{"formula": "NaAl5Ge", "sg": "P4/nmm", "xc": "r2SCAN+rVV10", "shear modulus G [GPa]": 36, "Young modulus [GPa]": 91}
{"formula": "Ga3Zr", "sg": "I4/mmm", "xc": "r2SCAN meta-GGA", "E_f [eV/atom]": -0.51}
{"formula": "rutile zinc(II) fluoride", "xc": "evGW0", "theoretical Eg [eV]": 8.68, "experiment": "band gap 7.0 eV"}
{"formula": "N3NaTa2", "sg": "P6_3/mmc", "case": "(10-14) surface plane", "xc": "r2SCAN meta-GGA", "workfunction [eV]": 3.67}
{"formula": "CuK2O8V2", "sg": "P4bm", "xc": "r2SCAN+U", "cell volume per atom [Å³ per atom]": 15.9}
{"formula": "Ba3O2(O2)", "sg": "P63mc", "case": "(21-30) surface", "xc": "r2SCAN meta-GGA", "E_surf [J/m²]": 0.49}
{"formula": "Al8C7Hf", "sg": "R-3m", "xc": "HSE06 hybrid DFT", "theoretical Eg [eV]": 0.53}
{"formula": "O4Pr2Zn", "sg": "P4_2/ncm", "xc": "HSEsol", "remark": "4f levels left out", "theoretical smallest direct gap [eV]": 2.79, "theoretical E_gap with SO coupling [eV]": 2.78}